Calculated properties

Sb2OTe2 [C2/m] was studied in r²SCAN with spin–orbit coupling (remark: The undoped crystal's own electrons and holes change the coefficient by 10 μV/K or more up to 10¹⁹ per cm³ at 300 K, up to 10²⁰ at 600 K and up to 10²⁰ at 900 K, and the second set's often at heavier doping and lower temperature too. Those values, of which some even have their sign reversed, hang on the gap, and on giving electrons and holes the same relaxation time. r2SCAN usually makes a gap too narrow. HSE06 gives these bands a gap of 0.35 eV), where its undoped conductivity over relaxation time (300 K) equals 0.20 ×10¹⁸ per Ω m s, its undoped conductivity over relaxation time (600 K) equals 2.9 ×10¹⁸ per Ω m s and its undoped conductivity over relaxation time (900 K) equals 8.0 ×10¹⁸ per Ω m s.
Fe6O7F5 [C2] (temperature: 600 K) was studied in r²SCAN+U, where its lattice thermal conductivity within one 100 nm grain (a) equals 2.5 W/(m K), its lattice thermal conductivity within one 100 nm grain (b) equals 3.3 W/(m K) and its lattice thermal conductivity within one 100 nm grain (c) equals 2.1 W/(m K).